Calculated properties

compound  system  theory  N↑ − N↓ in the atom's Voronoi cell [electrons]
cubic yttrium oxide  Si_Y defect, charge +2, spin 1/2, on the Y site with 6 O at a mean 2.28 Å, about C1 symmetry, nucleus: Y with 6 O at 2.21 to 2.53 Å, 2.34 Å from the atom with the most spin  DD-PBE0 on HSE06 geometries  -0.006